DFT results

According to optB86b-vdW, A7 P in R$\bar{3}$m has an enthalpy of formation of 0.0 eV/atom. Experiment gives P (red) a formation enthalpy of -18 kJ/mol, or -0.187 eV/atom (relative to white P).

At the DD-r2SCANH with spin-orbit coupling level, IrPS in Pca2$_1$ shows a calculated energy gap of 2.3 eV.

According to r2SCAN meta-GGA, LaIr$_2$Si$_2$ in P4/nmm has an enthalpy of formation of -1.1 eV/atom.

According to HSE06 hybrid DFT, ZnGaAsTe in Pmn2$_1$ has a calculated energy gap of 1.4 eV.